crystal	symmetry	case	method	result
HfSi2	P6222	on the lattice of TiSi2	HSE06 hybrid DFT	density of states within about 0.2 eV of the Fermi level 0.253 states/eV per atom
tetragonal ordered SrSn0.5Ge0.5P2	#82	-	DFT (PBEsol)	hole mass (harmonic mean over directions) 0.296 m_e
La4SbP2S	P2/m	-	PET-OMAD-S (machine-learned potential)	formation energy -1.52 eV/atom
tetragonal TaMo2B2	#127	under biaxial strain of +2.4% in the (001) plane	PBEsol+DMFT	largest lasting moment of a d shell in the paramagnet 0.036 μB; largest instantaneous moment of a d shell 1.714 μB; mass enhancement of the quasiparticles 1.062
trigonal CdMg5Te6	#156	-	DFT-LDA	computed band gap 1.51 eV
rhombohedral Pb4Zn3Te7	#160	-	DFT (PBEsol)	formation energy -0.25 eV/atom
rhombohedral ordered Na0.5Li0.5PbCl3	#146	-	MACE-MPA-0 (machine-learned potential)	shear modulus (Hill average) 7.43 GPa; Young's modulus (Hill average) 19.54 GPa; elastic constant C11 28.51 GPa; elastic constant C12 16.16 GPa; elastic constant C13 12.04 GPa; elastic constant C33 23.36 GPa
Ba3CoC4	C2/m	-	r2SCAN+rVV10	formation energy -0.12 eV/atom
monoclinic InGeS3	#12	at 0.5 GPa	r2SCAN+D3(BJ)	computed band gap 0.97 eV
Ag2CdCl4	C2/m	-	r2SCAN meta-GGA	volume 24.3 Å³/atom
tetragonal NbVN	#129	-	BEEF-vdW	bulk modulus 257 GPa
monoclinic Cu4MnTe3Se	#8	-	DFT (PBEsol)	volume 21.4 Å³/atom
cubic MgRuIrSn	#216	-	MACE-MPA-0 (machine-learned potential)	longitudinal speed of sound in a polycrystal 4.912 km/s; transverse speed of sound in a polycrystal 2.610 km/s; elastic Debye temperature 344.9 K
NaCuIn2Se4	Ama2	-	vdW-DF-C09	energy relative to the I-42m order 45.22 meV/atom
monoclinic Ta2GaCl6	#12	under biaxial strain of -1.5% in the (001) plane	r2SCAN+rVV10	density of states within about 0.2 eV of the Fermi level 0.121 states/eV per atom; energy relative to the unstrained cell 3.291 meV/atom; mean in-plane stress, positive in tension -1.338 GPa
CuAl8	I4/mmm	-1% biaxial strain in the (001) plane	MACE-MPA-0 (machine-learned potential)	energy relative to the unstrained cell 1.154 meV/atom; mean in-plane stress, positive in tension -1.182 GPa